Simulation summary

With MACE-MPA-0 (machine-learned potential), we obtain for ZrNi2As2 (space group I4/mmm) (remark: doubtful: it relaxed to a cell whose proportions differ from the given one's by over 8%) a minimum optical phonon frequency ω_min at the Γ point (imaginary modes negative) of 32.65 cm⁻¹.

Calculations on Zn2BiS (space group R-3m, No. 166) with PBEsol yield a minimum optical phonon frequency ω_min at the Γ point (imaginary modes negative) of 58.32 cm⁻¹.

With PBEsol, we obtain for Ti5Ta (space group Cmmm, No. 65) a minimum optical phonon frequency ω_min at the Γ point (imaginary modes negative) of -120.1 cm⁻¹.

With r2SCAN, we obtain for Sc2O2S (space group C2/c, No. 15) a minimum optical phonon frequency ω_min at the Γ point (imaginary modes negative) of 104.0 cm⁻¹, an ε∞ (isotropic average) of 5.932 and a long-wavelength refractive index n∞ averaged over polarisation directions of 2.436.